LaMn$_2$AlGaB (space group #99) was studied in PBEsol, where its K$_0$ equals 126 GPa.

InGa$_5$N$_6$ (space group #157) was studied in PBEsol, where its cell volume per atom equals 12.0 Å³ per atom.

Within LDA, MgHgZnCdTe$_4$ (space group #8) is found to have an E$_{form}$ of -0.34 eV per atom.

Within rVV10, 1T-HfSe$_2$ (space group #164) ((0001) plane strained biaxially by -2.4%) (remark: without LO-TO splitting) is found to have a highest Γ-point phonon frequency of 218 1/cm.

BaSrIr2Ge6 (space group Amm2) was studied in HSE06, where its K$_0$ equals 93 GPa.

Within TM, In5AlN3P3 (space group P3m1) is found to have a cell volume per atom of 19.2 Å³ per atom.

Sc6O (space group P-31m) (-1.5% uniaxial strain along [0001]) was studied in SevenNet-l3i5 (machine-learned potential) (remark: without LO-TO splitting), where its highest Γ-point phonon frequency equals 444 1/cm.

TaNb2HfC4 (space group P3m1) was studied in BEEF-vdW, where its theoretical E$_{gap}$ equals 0.00 eV.

PtAu2Zn3 (space group P4/mmm) was studied in optPBE-vdW (remark: without LO-TO splitting), where its highest Γ-point phonon frequency equals 178 1/cm.

SrMgPdSi$_2$ (space group #119) was studied in r²SCAN, where its electrical resistivity at 300 K equals 16.2 micro-ohm cm.

LaBiO$_2$S (space group #11) was studied in MACE-MPA-0 (machine-learned potential), where its E$_{form}$ equals -2.15 eV per atom.

Within PET-OMAD-S (machine-learned potential), BaCa$_2$Bi$_2$ (space group #164) (remark: doubtful: the cell and its end members may not have kept one structure) is found to have a mixing enthalpy with respect to P$\bar{3}$m1 Ba$_3$Bi$_2$ and P$\bar{3}$m1 Ca$_3$Bi$_2$ of -33.16 meV/atom.